First-principles data

Ti2CrMn2C2 (space group I4/mmm) was studied in r²SCAN, where its density equals 5.66 g/cm³, its energy above competing phases equals 24 meV/atom, its cohesive energy equals 5.47 eV/atom and its states at Fermi level equals 0.43 per eV per atom.

BaYNiO4 (space group P2_1/m) was studied in r2SCAN+U, where its density equals 5.94 g/cm³ and its energy above competing phases equals 141 meV/atom.

Mg3VO4 (space group P6_3/mmc) was studied in r²SCAN, where its density equals 4.14 g/cm³, its energy above competing phases equals 14 meV/atom and its cohesive energy equals 5.43 eV/atom.

ScRu3Au (space group Pc) was studied in r²SCAN, where its density equals 11.54 g/cm³, its energy above competing phases equals 61 meV/atom, its cohesive energy equals 5.60 eV/atom and its states at Fermi level equals 0.65 per eV per atom.

Fe3GaSb2 (space group P6/mmm) was studied in r²SCAN, where its density equals 7.53 g/cm³, its energy above competing phases equals 196 meV/atom, its cohesive energy equals 3.54 eV/atom and its states at Fermi level equals 0.45 per eV per atom.

Within r²SCAN, Pa2CrSi2 (space group Pbam) is found to have a density of 9.86 g/cm³, an energy above competing phases of 17 meV/atom, a cohesive energy of 5.51 eV/atom and a states at Fermi level of 1.03 per eV per atom.

Within GGA-PBEsol, Ti2WMn2C2 (space group I4/mmm) is found to have a density of 8.79 g/cm³, an energy above competing phases of 70 meV/atom and a states at Fermi level of 0.59 per eV per atom.

Within r²SCAN, Nb4Mn2FeBe6 (space group R-3m) is found to have a density of 6.15 g/cm³, a cohesive energy of 4.71 eV/atom and a states at Fermi level of 0.611 per eV per atom.

Within r²SCAN, Ba4IrO6(O2) (space group P3_121) is found to have a density of 6.98 g/cm³, an energy above competing phases of -9 meV/atom and a cohesive energy of 5.14 eV/atom.

Hf2NbFe (space group P-3m1) (spin-paired calculation) was studied in r²SCAN, where its density equals 11.88 g/cm³, its cohesive energy equals 5.86 eV/atom and its states at Fermi level equals 1.147 per eV per atom.

RbNdTa2O6 (space group P-62c) was studied in r²SCAN, where its density equals 8.43 g/cm³ and its energy above competing phases equals 260 meV/atom.

Within r2SCAN+U+rVV10, BiCo2GaO5 (space group P2_1/c) is found to have a density of 7.91 g/cm³.

Within r²SCAN, Sc3Co3SnSi2 (space group P-62m) is found to have a density of 5.60 g/cm³, a cohesive energy of 4.88 eV/atom and a states at Fermi level of 0.317 per eV per atom.

Ge2MoN4 (space group P2_1/m) was studied in r²SCAN, where its density equals 6.16 g/cm³, its energy above competing phases equals 64 meV/atom, its cohesive energy equals 4.88 eV/atom and its states at Fermi level equals 0.11 per eV per atom.

Within r²SCAN, orthorhombic zinc silicon nitride (space group Pna2_1) is found to have a density of 4.91 g/cm³, an energy above competing phases of -206 meV/atom and a cohesive energy of 4.90 eV/atom.

Within r²SCAN, Tl5Si2 (space group Pmm2) is found to have a density of 9.40 g/cm³, an energy above competing phases of 30 meV/atom, a cohesive energy of 2.79 eV/atom and a states at Fermi level of 0.35 per eV per atom.